compound	space group	method	B0 [GPa]
Fe2Co2Pt	R3m	EAM (force field)	157